Calculated properties

| formula | symmetry | case | functional | remark | result |
|---|---|---|---|---|---|
| Cs2NaScF6 | Fm-3m | - | DFT (r2SCAN) | doubtful | harmonic mean of the directional hole effective masses 4.800 m_0 |
| Al3PAs2 | Imm2 | -0.5% uniaxial strain along [010] | DFT (r2SCAN) | - | harmonic mean of the directional hole effective masses 0.302 m_0 |
| Cr2Cl3I3 | Amm2 | - | DFT (PBE) | - | harmonic mean of the directional hole effective masses 1.668 m_0; max. atomic spin moment ms 3.282 Bohr magnetons |
| MgCd2SnS4 | P3m1 | - | DFT (PBE) | doubtful | harmonic mean of the directional hole effective masses 3.156 m_0 |